Calculated properties

Compound, Space group, Functional, Remark, Excess enthalpy over a mechanical mixture of I41/amd IrCo and I41/amd NiCo [meV per atom]
Co2IrNi, F222, LDA, doubtful: it includes the strain energy of another functional's geometry, 58.59